DFT results

With r2SCAN+SOC, we obtain for a (110) slab of Ta2VW3 [P4/mmm, no. 123] (8.9 Å film) a workfunction of 4.85 eV.
Calculations on the (001) surface of GdPd2Si [Pnma] (8.3 Å film) with PBEsol yield a workfunction of 3.57 eV.